Simulation summary

When gaseous C2H5F (name: fluoroethane) is calculated with binary-encounter-Bethe (BEB) theory on Hartree-Fock orbitals with an ωB97M-V threshold (remark: not checked against measurements; its ionization threshold is unsure), the rate coefficient for ionization by electron impact (Maxwell–Boltzmann distribution, k_BT_e = 2 eV) is 4e-17 m³/s, the rate coefficient for ionization by electron impact (Maxwell–Boltzmann distribution, k_BT_e = 3 eV) is 5e-16 m³/s, the rate coefficient for ionization by electron impact (Maxwell–Boltzmann distribution, k_BT_e = 5 eV) is 4.6e-15 m³/s and the rate coefficient for ionization by electron impact (Maxwell–Boltzmann distribution, k_BT_e = 10 eV) is 3.2e-14 m³/s. We ran binary-encounter-Bethe (BEB) theory on Hartree-Fock orbitals with an ωB97M-V threshold on gaseous BBr2I (name: dibromoiodoborane) (remark: not checked against measurements) and found that its rate coefficient for ionization by electron impact (Maxwell–Boltzmann distribution, k_BT_e = 2 eV) is 4.7e-16 m³/s, its rate coefficient for ionization by electron impact (Maxwell–Boltzmann distribution, k_BT_e = 3 eV) is 3.9e-15 m³/s, its rate coefficient for ionization by electron impact (Maxwell–Boltzmann distribution, k_BT_e = 5 eV) is 2.4e-14 m³/s and its rate coefficient for ionization by electron impact (Maxwell–Boltzmann distribution, k_BT_e = 10 eV) is 1.2e-13 m³/s. When gaseous ZnMe(nPr) (name: methyl(propyl)zinc) is calculated with binary-encounter-Bethe (BEB) theory on Hartree-Fock orbitals with an ωB97M-V threshold (remark: not checked against measurements), the rate coefficient for ionization by electron impact (Maxwell–Boltzmann distribution, k_BT_e = 2 eV) is 3.6e-16 m³/s, the rate coefficient for ionization by electron impact (Maxwell–Boltzmann distribution, k_BT_e = 3 eV) is 2.8e-15 m³/s, the rate coefficient for ionization by electron impact (Maxwell–Boltzmann distribution, k_BT_e = 5 eV) is 1.8e-14 m³/s and the rate coefficient for ionization by electron impact (Maxwell–Boltzmann distribution, k_BT_e = 10 eV) is 9.6e-14 m³/s. We ran binary-encounter-Bethe (BEB) theory on Hartree-Fock orbitals with an ωB97M-V threshold on gaseous Al(C5Me5)Me2 (name: dimethyl(pentamethylcyclopentadienyl)aluminium) (remark: not checked against measurements) and found that its rate coefficient for ionization by electron impact (Maxwell–Boltzmann distribution, k_BT_e = 2 eV) is 1.3e-15 m³/s, its rate coefficient for ionization by electron impact (Maxwell–Boltzmann distribution, k_BT_e = 3 eV) is 8.1e-15 m³/s, its rate coefficient for ionization by electron impact (Maxwell–Boltzmann distribution, k_BT_e = 5 eV) is 4.6e-14 m³/s and its rate coefficient for ionization by electron impact (Maxwell–Boltzmann distribution, k_BT_e = 10 eV) is 2.3e-13 m³/s. When gaseous PbF (name: lead monofluoride) is calculated with binary-encounter-Bethe (BEB) theory on Hartree-Fock orbitals with an ωB97M-V threshold (remark: not checked against measurements; too low, as an outer core shell is left out), the rate coefficient for ionization by electron impact (Maxwell–Boltzmann distribution, k_BT_e = 2 eV) is 5.3e-16 m³/s, the rate coefficient for ionization by electron impact (Maxwell–Boltzmann distribution, k_BT_e = 3 eV) is 2.6e-15 m³/s, the rate coefficient for ionization by electron impact (Maxwell–Boltzmann distribution, k_BT_e = 5 eV) is 1.1e-14 m³/s and the rate coefficient for ionization by electron impact (Maxwell–Boltzmann distribution, k_BT_e = 10 eV) is 4.3e-14 m³/s. We ran binary-encounter-Bethe (BEB) theory on Hartree-Fock orbitals with an ωB97M-V threshold on gaseous RuMeCl3 (name: trichloro(methyl)ruthenium) (remark: not checked against measurements; Hartree-Fock's electronic state may differ from DFT's; a ground state's spin is unsure) and found that its rate coefficient for ionization by electron impact (Maxwell–Boltzmann distribution, k_BT_e = 2 eV) is 4.1e-16 m³/s, its rate coefficient for ionization by electron impact (Maxwell–Boltzmann distribution, k_BT_e = 3 eV) is 3.3e-15 m³/s, its rate coefficient for ionization by electron impact (Maxwell–Boltzmann distribution, k_BT_e = 5 eV) is 2.1e-14 m³/s and its rate coefficient for ionization by electron impact (Maxwell–Boltzmann distribution, k_BT_e = 10 eV) is 1.1e-13 m³/s. When gaseous BiCl3 (name: bismuth trichloride) is calculated with binary-encounter-Bethe (BEB) theory on Hartree-Fock orbitals with an ωB97M-V threshold (remark: not checked against measurements), the rate coefficient for ionization by electron impact (Maxwell–Boltzmann distribution, k_BT_e = 2 eV) is 2.3e-16 m³/s, the rate coefficient for ionization by electron impact (Maxwell–Boltzmann distribution, k_BT_e = 3 eV) is 2.4e-15 m³/s, the rate coefficient for ionization by electron impact (Maxwell–Boltzmann distribution, k_BT_e = 5 eV) is 1.7e-14 m³/s and the rate coefficient for ionization by electron impact (Maxwell–Boltzmann distribution, k_BT_e = 10 eV) is 9.5e-14 m³/s. When gaseous AlF(NH2) (name: amidofluoroaluminium) is calculated with binary-encounter-Bethe (BEB) theory on Hartree-Fock orbitals with an ωB97M-V threshold (remark: not checked against measurements), the rate coefficient for ionization by electron impact (Maxwell–Boltzmann distribution, k_BT_e = 2 eV) is 3e-16 m³/s, the rate coefficient for ionization by electron impact (Maxwell–Boltzmann distribution, k_BT_e = 3 eV) is 1.8e-15 m³/s, the rate coefficient for ionization by electron impact (Maxwell–Boltzmann distribution, k_BT_e = 5 eV) is 9.7e-15 m³/s and the rate coefficient for ionization by electron impact (Maxwell–Boltzmann distribution, k_BT_e = 10 eV) is 4.5e-14 m³/s. We ran binary-encounter-Bethe (BEB) theory on Hartree-Fock orbitals with an ωB97M-V threshold on gaseous Ni(EtCp)2 (name: bis(ethylcyclopentadienyl)nickel) (remark: not checked against measurements; Hartree-Fock's electronic state may differ from DFT's) and found that its rate coefficient for ionization by electron impact (Maxwell–Boltzmann distribution, k_BT_e = 2 eV) is 1.8e-15 m³/s, its rate coefficient for ionization by electron impact (Maxwell–Boltzmann distribution, k_BT_e = 3 eV) is 9.8e-15 m³/s, its rate coefficient for ionization by electron impact (Maxwell–Boltzmann distribution, k_BT_e = 5 eV) is 5.1e-14 m³/s and its rate coefficient for ionization by electron impact (Maxwell–Boltzmann distribution, k_BT_e = 10 eV) is 2.4e-13 m³/s. We ran binary-encounter-Bethe (BEB) theory on Hartree-Fock orbitals with an ωB97M-V threshold on gaseous InMe2(O2CH) (name: (formato)dimethylindium) (remark: not checked against measurements) and found that its rate coefficient for ionization by electron impact (Maxwell–Boltzmann distribution, k_BT_e = 2 eV) is 2.2e-16 m³/s, its rate coefficient for ionization by electron impact (Maxwell–Boltzmann distribution, k_BT_e = 3 eV) is 2e-15 m³/s, its rate coefficient for ionization by electron impact (Maxwell–Boltzmann distribution, k_BT_e = 5 eV) is 1.4e-14 m³/s and its rate coefficient for ionization by electron impact (Maxwell–Boltzmann distribution, k_BT_e = 10 eV) is 8.3e-14 m³/s. We ran binary-encounter-Bethe (BEB) theory on Hartree-Fock orbitals with an ωB97M-V threshold on gaseous ZrCl2(NMe2) (name: dichloro(dimethylamido)zirconium) (remark: not checked against measurements; Hartree-Fock's electronic state may differ from DFT's) and found that its rate coefficient for ionization by electron impact (Maxwell–Boltzmann distribution, k_BT_e = 2 eV) is 7.4e-16 m³/s, its rate coefficient for ionization by electron impact (Maxwell–Boltzmann distribution, k_BT_e = 3 eV) is 4.6e-15 m³/s, its rate coefficient for ionization by electron impact (Maxwell–Boltzmann distribution, k_BT_e = 5 eV) is 2.6e-14 m³/s and its rate coefficient for ionization by electron impact (Maxwell–Boltzmann distribution, k_BT_e = 10 eV) is 1.3e-13 m³/s. When gaseous TiCl4(AsH3) (name: (arsine)tetrachlorotitanium) is calculated with binary-encounter-Bethe (BEB) theory on Hartree-Fock orbitals with an ωB97M-V threshold (remark: not checked against measurements; Hartree-Fock's electronic state may differ from DFT's), the rate coefficient for ionization by electron impact (Maxwell–Boltzmann distribution, k_BT_e = 2 eV) is 3.2e-16 m³/s, the rate coefficient for ionization by electron impact (Maxwell–Boltzmann distribution, k_BT_e = 3 eV) is 3.1e-15 m³/s, the rate coefficient for ionization by electron impact (Maxwell–Boltzmann distribution, k_BT_e = 5 eV) is 2.4e-14 m³/s and the rate coefficient for ionization by electron impact (Maxwell–Boltzmann distribution, k_BT_e = 10 eV) is 1.3e-13 m³/s. When gaseous Mo(OMe) (name: methoxomolybdenum) is calculated with binary-encounter-Bethe (BEB) theory on Hartree-Fock orbitals with an ωB97M-V threshold (remark: not checked against measurements; Hartree-Fock's electronic state may differ from DFT's), the rate coefficient for ionization by electron impact (Maxwell–Boltzmann distribution, k_BT_e = 2 eV) is 7.7e-16 m³/s, the rate coefficient for ionization by electron impact (Maxwell–Boltzmann distribution, k_BT_e = 3 eV) is 4.2e-15 m³/s, the rate coefficient for ionization by electron impact (Maxwell–Boltzmann distribution, k_BT_e = 5 eV) is 2e-14 m³/s and the rate coefficient for ionization by electron impact (Maxwell–Boltzmann distribution, k_BT_e = 10 eV) is 8.3e-14 m³/s. When gaseous WFCl2 (name: dichlorofluorotungsten) is calculated with binary-encounter-Bethe (BEB) theory on Hartree-Fock orbitals with an ωB97M-V threshold (remark: not checked against measurements; Hartree-Fock's electronic state may differ from DFT's), the rate coefficient for ionization by electron impact (Maxwell–Boltzmann distribution, k_BT_e = 2 eV) is 2.3e-16 m³/s, the rate coefficient for ionization by electron impact (Maxwell–Boltzmann distribution, k_BT_e = 3 eV) is 1.9e-15 m³/s, the rate coefficient for ionization by electron impact (Maxwell–Boltzmann distribution, k_BT_e = 5 eV) is 1.3e-14 m³/s and the rate coefficient for ionization by electron impact (Maxwell–Boltzmann distribution, k_BT_e = 10 eV) is 7.3e-14 m³/s. When gaseous Mg(NH2) (name: amidomagnesium) is calculated with binary-encounter-Bethe (BEB) theory on Hartree-Fock orbitals with an ωB97M-V threshold (remark: not checked against measurements), the rate coefficient for ionization by electron impact (Maxwell–Boltzmann distribution, k_BT_e = 2 eV) is 1.1e-15 m³/s, the rate coefficient for ionization by electron impact (Maxwell–Boltzmann distribution, k_BT_e = 3 eV) is 4.9e-15 m³/s, the rate coefficient for ionization by electron impact (Maxwell–Boltzmann distribution, k_BT_e = 5 eV) is 1.9e-14 m³/s and the rate coefficient for ionization by electron impact (Maxwell–Boltzmann distribution, k_BT_e = 10 eV) is 6.7e-14 m³/s. When gaseous Mo(C2Me2)(CO)4 (name: (2-butyne)tetracarbonylmolybdenum) is calculated with binary-encounter-Bethe (BEB) theory on Hartree-Fock orbitals with an ωB97M-V threshold (remark: not checked against measurements; Hartree-Fock's electronic state may differ from DFT's), the rate coefficient for ionization by electron impact (Maxwell–Boltzmann distribution, k_BT_e = 2 eV) is 1e-15 m³/s, the rate coefficient for ionization by electron impact (Maxwell–Boltzmann distribution, k_BT_e = 3 eV) is 5.9e-15 m³/s, the rate coefficient for ionization by electron impact (Maxwell–Boltzmann distribution, k_BT_e = 5 eV) is 3.2e-14 m³/s and the rate coefficient for ionization by electron impact (Maxwell–Boltzmann distribution, k_BT_e = 10 eV) is 1.6e-13 m³/s. We ran binary-encounter-Bethe (BEB) theory on Hartree-Fock orbitals with an ωB97M-V threshold on gaseous (SiMeCl2)2 (name: 1,1,2,2-tetrachloro-1,2-dimethyldisilane) (remark: not checked against measurements) and found that its rate coefficient for ionization by electron impact (Maxwell–Boltzmann distribution, k_BT_e = 2 eV) is 3.4e-16 m³/s, its rate coefficient for ionization by electron impact (Maxwell–Boltzmann distribution, k_BT_e = 3 eV) is 3.4e-15 m³/s, its rate coefficient for ionization by electron impact (Maxwell–Boltzmann distribution, k_BT_e = 5 eV) is 2.6e-14 m³/s and its rate coefficient for ionization by electron impact (Maxwell–Boltzmann distribution, k_BT_e = 10 eV) is 1.5e-13 m³/s. We ran binary-encounter-Bethe (BEB) theory on Hartree-Fock orbitals with an ωB97M-V threshold on gaseous SiH(NHMe) (name: hydrido(methylamido)silicon) (remark: not checked against measurements) and found that its rate coefficient for ionization by electron impact (Maxwell–Boltzmann distribution, k_BT_e = 2 eV) is 5.1e-16 m³/s, its rate coefficient for ionization by electron impact (Maxwell–Boltzmann distribution, k_BT_e = 3 eV) is 3.2e-15 m³/s, its rate coefficient for ionization by electron impact (Maxwell–Boltzmann distribution, k_BT_e = 5 eV) is 1.7e-14 m³/s and its rate coefficient for ionization by electron impact (Maxwell–Boltzmann distribution, k_BT_e = 10 eV) is 7.3e-14 m³/s. When gaseous MoSCl2 (name: dichlorosulfidomolybdenum) is calculated with binary-encounter-Bethe (BEB) theory on Hartree-Fock orbitals with an ωB97M-V threshold (remark: not checked against measurements; Hartree-Fock's electronic state may differ from DFT's), the rate coefficient for ionization by electron impact (Maxwell–Boltzmann distribution, k_BT_e = 2 eV) is 2.7e-16 m³/s, the rate coefficient for ionization by electron impact (Maxwell–Boltzmann distribution, k_BT_e = 3 eV) is 2.5e-15 m³/s, the rate coefficient for ionization by electron impact (Maxwell–Boltzmann distribution, k_BT_e = 5 eV) is 1.8e-14 m³/s and the rate coefficient for ionization by electron impact (Maxwell–Boltzmann distribution, k_BT_e = 10 eV) is 9.5e-14 m³/s. When gaseous BMe2(NSi2H6) (name: (disilylamino)dimethylborane) is calculated with binary-encounter-Bethe (BEB) theory on Hartree-Fock orbitals with an ωB97M-V threshold (remark: not checked against measurements), the rate coefficient for ionization by electron impact (Maxwell–Boltzmann distribution, k_BT_e = 2 eV) is 2.7e-16 m³/s, the rate coefficient for ionization by electron impact (Maxwell–Boltzmann distribution, k_BT_e = 3 eV) is 2.7e-15 m³/s, the rate coefficient for ionization by electron impact (Maxwell–Boltzmann distribution, k_BT_e = 5 eV) is 2e-14 m³/s and the rate coefficient for ionization by electron impact (Maxwell–Boltzmann distribution, k_BT_e = 10 eV) is 1.2e-13 m³/s. When gaseous SnF4(thf) (name: tetrafluoro(tetrahydrofuran)tin) is calculated with binary-encounter-Bethe (BEB) theory on Hartree-Fock orbitals with an ωB97M-V threshold (remark: not checked against measurements), the rate coefficient for ionization by electron impact (Maxwell–Boltzmann distribution, k_BT_e = 2 eV) is 7.1e-17 m³/s, the rate coefficient for ionization by electron impact (Maxwell–Boltzmann distribution, k_BT_e = 3 eV) is 9.6e-16 m³/s, the rate coefficient for ionization by electron impact (Maxwell–Boltzmann distribution, k_BT_e = 5 eV) is 9.9e-15 m³/s and the rate coefficient for ionization by electron impact (Maxwell–Boltzmann distribution, k_BT_e = 10 eV) is 7.5e-14 m³/s. When gaseous SF6 (name: sulfur hexafluoride) is calculated with binary-encounter-Bethe (BEB) theory on Hartree-Fock orbitals with an ωB97M-V threshold (remark: not checked against measurements; its ionization threshold is unsure), the rate coefficient for ionization by electron impact (Maxwell–Boltzmann distribution, k_BT_e = 2 eV) is 7.5e-18 m³/s, the rate coefficient for ionization by electron impact (Maxwell–Boltzmann distribution, k_BT_e = 3 eV) is 1.6e-16 m³/s, the rate coefficient for ionization by electron impact (Maxwell–Boltzmann distribution, k_BT_e = 5 eV) is 2.3e-15 m³/s and the rate coefficient for ionization by electron impact (Maxwell–Boltzmann distribution, k_BT_e = 10 eV) is 2.4e-14 m³/s. We ran binary-encounter-Bethe (BEB) theory on Hartree-Fock orbitals with an ωB97M-V threshold on gaseous AlF3(C2H4) (name: (ethylene)trifluoroaluminium) (remark: not checked against measurements) and found that its rate coefficient for ionization by electron impact (Maxwell–Boltzmann distribution, k_BT_e = 2 eV) is 3.6e-17 m³/s, its rate coefficient for ionization by electron impact (Maxwell–Boltzmann distribution, k_BT_e = 3 eV) is 5.1e-16 m³/s, its rate coefficient for ionization by electron impact (Maxwell–Boltzmann distribution, k_BT_e = 5 eV) is 5.4e-15 m³/s and its rate coefficient for ionization by electron impact (Maxwell–Boltzmann distribution, k_BT_e = 10 eV) is 4.1e-14 m³/s. When gaseous Sn(hmds) (name: (bis(trimethylsilyl)amido)tin) is calculated with binary-encounter-Bethe (BEB) theory on Hartree-Fock orbitals with an ωB97M-V threshold (remark: not checked against measurements), the rate coefficient for ionization by electron impact (Maxwell–Boltzmann distribution, k_BT_e = 2 eV) is 2e-15 m³/s, the rate coefficient for ionization by electron impact (Maxwell–Boltzmann distribution, k_BT_e = 3 eV) is 9.9e-15 m³/s, the rate coefficient for ionization by electron impact (Maxwell–Boltzmann distribution, k_BT_e = 5 eV) is 4.9e-14 m³/s and the rate coefficient for ionization by electron impact (Maxwell–Boltzmann distribution, k_BT_e = 10 eV) is 2.3e-13 m³/s. When gaseous TaCl4(StBu) (name: (tert-butanethiolato)tetrachlorotantalum) is calculated with binary-encounter-Bethe (BEB) theory on Hartree-Fock orbitals with an ωB97M-V threshold (remark: not checked against measurements; Hartree-Fock's electronic state may differ from DFT's), the rate coefficient for ionization by electron impact (Maxwell–Boltzmann distribution, k_BT_e = 2 eV) is 4.7e-16 m³/s, the rate coefficient for ionization by electron impact (Maxwell–Boltzmann distribution, k_BT_e = 3 eV) is 4.5e-15 m³/s, the rate coefficient for ionization by electron impact (Maxwell–Boltzmann distribution, k_BT_e = 5 eV) is 3.4e-14 m³/s and the rate coefficient for ionization by electron impact (Maxwell–Boltzmann distribution, k_BT_e = 10 eV) is 1.9e-13 m³/s. We ran binary-encounter-Bethe (BEB) theory on Hartree-Fock orbitals with an ωB97M-V threshold on gaseous TaCl4(OAc) (name: (acetato)tetrachlorotantalum) (remark: not checked against measurements; Hartree-Fock's electronic state may differ from DFT's) and found that its rate coefficient for ionization by electron impact (Maxwell–Boltzmann distribution, k_BT_e = 2 eV) is 2.2e-16 m³/s, its rate coefficient for ionization by electron impact (Maxwell–Boltzmann distribution, k_BT_e = 3 eV) is 2.5e-15 m³/s, its rate coefficient for ionization by electron impact (Maxwell–Boltzmann distribution, k_BT_e = 5 eV) is 2.1e-14 m³/s and its rate coefficient for ionization by electron impact (Maxwell–Boltzmann distribution, k_BT_e = 10 eV) is 1.3e-13 m³/s. We ran binary-encounter-Bethe (BEB) theory on Hartree-Fock orbitals with an ωB97M-V threshold on gaseous PtMe (name: methylplatinum) (remark: not checked against measurements; its ionization threshold is unsure; Hartree-Fock's electronic state may differ from DFT's) and found that its rate coefficient for ionization by electron impact (Maxwell–Boltzmann distribution, k_BT_e = 2 eV) is 4e-16 m³/s, its rate coefficient for ionization by electron impact (Maxwell–Boltzmann distribution, k_BT_e = 3 eV) is 2.9e-15 m³/s, its rate coefficient for ionization by electron impact (Maxwell–Boltzmann distribution, k_BT_e = 5 eV) is 1.7e-14 m³/s and its rate coefficient for ionization by electron impact (Maxwell–Boltzmann distribution, k_BT_e = 10 eV) is 7.9e-14 m³/s. We ran binary-encounter-Bethe (BEB) theory on Hartree-Fock orbitals with an ωB97M-V threshold on gaseous Pd(acac) (name: (acetylacetonato)palladium) (remark: not checked against measurements; its ionization threshold is unsure; Hartree-Fock's electronic state may differ from DFT's) and found that its rate coefficient for ionization by electron impact (Maxwell–Boltzmann distribution, k_BT_e = 2 eV) is 5.9e-16 m³/s, its rate coefficient for ionization by electron impact (Maxwell–Boltzmann distribution, k_BT_e = 3 eV) is 4.1e-15 m³/s, its rate coefficient for ionization by electron impact (Maxwell–Boltzmann distribution, k_BT_e = 5 eV) is 2.5e-14 m³/s and its rate coefficient for ionization by electron impact (Maxwell–Boltzmann distribution, k_BT_e = 10 eV) is 1.3e-13 m³/s. When gaseous RuOF4 (name: tetrafluorooxoruthenium) is calculated with binary-encounter-Bethe (BEB) theory on Hartree-Fock orbitals with an ωB97M-V threshold (remark: not checked against measurements; its ionization threshold is unsure; Hartree-Fock's electronic state may differ from DFT's), the rate coefficient for ionization by electron impact (Maxwell–Boltzmann distribution, k_BT_e = 2 eV) is 1.7e-17 m³/s, the rate coefficient for ionization by electron impact (Maxwell–Boltzmann distribution, k_BT_e = 3 eV) is 2.6e-16 m³/s, the rate coefficient for ionization by electron impact (Maxwell–Boltzmann distribution, k_BT_e = 5 eV) is 3.2e-15 m³/s and the rate coefficient for ionization by electron impact (Maxwell–Boltzmann distribution, k_BT_e = 10 eV) is 2.9e-14 m³/s. When gaseous ReO2F3 (name: trifluorodioxorhenium) is calculated with binary-encounter-Bethe (BEB) theory on Hartree-Fock orbitals with an ωB97M-V threshold (remark: not checked against measurements; Hartree-Fock's electronic state may differ from DFT's), the rate coefficient for ionization by electron impact (Maxwell–Boltzmann distribution, k_BT_e = 2 eV) is 1.5e-17 m³/s, the rate coefficient for ionization by electron impact (Maxwell–Boltzmann distribution, k_BT_e = 3 eV) is 2.6e-16 m³/s, the rate coefficient for ionization by electron impact (Maxwell–Boltzmann distribution, k_BT_e = 5 eV) is 3.4e-15 m³/s and the rate coefficient for ionization by electron impact (Maxwell–Boltzmann distribution, k_BT_e = 10 eV) is 3e-14 m³/s. When gaseous W(PF3)2 (name: bis(trifluorophosphine)tungsten) is calculated with binary-encounter-Bethe (BEB) theory on Hartree-Fock orbitals with an ωB97M-V threshold (remark: not checked against measurements; Hartree-Fock's electronic state may differ from DFT's), the rate coefficient for ionization by electron impact (Maxwell–Boltzmann distribution, k_BT_e = 2 eV) is 7.7e-16 m³/s, the rate coefficient for ionization by electron impact (Maxwell–Boltzmann distribution, k_BT_e = 3 eV) is 4.4e-15 m³/s, the rate coefficient for ionization by electron impact (Maxwell–Boltzmann distribution, k_BT_e = 5 eV) is 2.2e-14 m³/s and the rate coefficient for ionization by electron impact (Maxwell–Boltzmann distribution, k_BT_e = 10 eV) is 1e-13 m³/s. When gaseous TaF2(NH2) (name: amidodifluorotantalum) is calculated with binary-encounter-Bethe (BEB) theory on Hartree-Fock orbitals with an ωB97M-V threshold (remark: not checked against measurements; Hartree-Fock's electronic state may differ from DFT's), the rate coefficient for ionization by electron impact (Maxwell–Boltzmann distribution, k_BT_e = 2 eV) is 8.2e-16 m³/s, the rate coefficient for ionization by electron impact (Maxwell–Boltzmann distribution, k_BT_e = 3 eV) is 3.9e-15 m³/s, the rate coefficient for ionization by electron impact (Maxwell–Boltzmann distribution, k_BT_e = 5 eV) is 1.7e-14 m³/s and the rate coefficient for ionization by electron impact (Maxwell–Boltzmann distribution, k_BT_e = 10 eV) is 6.7e-14 m³/s.